Computed values

Compound, Space group, System, Theory, Result
ordered Zr₀.₅Ti₀.₅Si₂, "F222, orthorhombic", -, PBE, D(E) averaged from about 0.4 eV below to about 0.4 eV above EF 0.341 states/eV per atom
fcc rhodium metal (311), -, slab thickness = 6.8 Å, BLYP, surface energy 1.84 J/m²